Calculated properties

formula, symmetry, functional, result
V8CrW3, "C2/m, #12", r²SCAN, longitudinal sound speed in the polycrystalline material 5.554 km/s; polycrystalline transverse sound velocity 2.498 km/s; θD from elastic constants 349.9 K
Pt5Ga, "P-62m, #189", PET-OMat-S (machine-learned potential), mean atomic volume 15.6 Å^3/atom